First-principles data

formula; symmetry; functional; remark; magnetization M [Bohr magnetons per atom]; experimental value
LaF; #150; r²SCAN+rVV10; the magnetic order is undecided; 0.01; -
BCN; Imm2; r²SCAN; -; 0.00; -
GeNb₂O₇; #8; r²SCAN+rVV10; -; 0.00; -
Sn2WO7; P-1; r²SCAN+rVV10; -; 0.00; -
AlSnN; #31; r²SCAN+rVV10; -; 0.00; -
Co₇Ge₃; #12; r²SCAN; -; 1.00; -
MoO; P-1; r²SCAN; -; 0.00; -
Nb2VS4; Pbcm; r²SCAN+rVV10; -; 0.00; -
ScHfPt₆; #166; MS2; -; 0.00; -
Bi₂Sb₂Se₃; #166; r²SCAN+D4; -; 0.00; -
LuMoGe; #38; r²SCAN; -; 0.00; -
Nb2FeB2; P4/mbm; r²SCAN; -; 0.00; -
FeF3; P6/mmm; r²SCAN+U; -; 0.00; -
Sr2AgF7; C2/c; r²SCAN; -; 0.00; -
DyCo4B; P6/mmm; r²SCAN; "4f moments left out; the magnetic order is undecided"; 0.81; saturation moment per atom = 0.983 μB
Ta₂Au₂Ge; #63; r²SCAN; -; 0.00; -
YRu3P4; P21/m; r²SCAN+rVV10; -; 0.00; -
In₂SiTe₅; #20; r²SCAN+rVV10; -; 0.00; -
MgTa₂O₅; #5; r²SCAN; -; 0.00; -
NiMo₂O₇; #205; r²SCAN+U+rVV10; -; 0.00; -
GaSi2Sb; Pmm2; r²SCAN+rVV10; -; 0.00; -
Ba₃RhSe₅; #14; r²SCAN; -; 0.00; -
FeTh2N4; I4/mmm; PBEsol; the magnetic order is undecided; 0.30; -
SnGeSeS; #11; r²SCAN+rVV10; -; 0.00; -
SiF4; I-43m; r²SCAN+rVV10; -; 0.00; -
Cu₂GaGe; #59; r²SCAN; -; 0.00; -
NbO2F; R-3m; r²SCAN; -; 0.00; -
Mn₃SiBi₂; #38; r²SCAN+rVV10; -; 0.21; -
Li5Cd2In2Bi5; C2/m; r²SCAN+rVV10; -; 0.00; -
Mg₂Zn₂SiN₄; #2; r²SCAN; -; 0.00; -
GaTiSbO₆; #102; r²SCANh; -; 0.00; -
SrMn(CO3)2; P63/mmc; r²SCAN+U; -; 0.00; -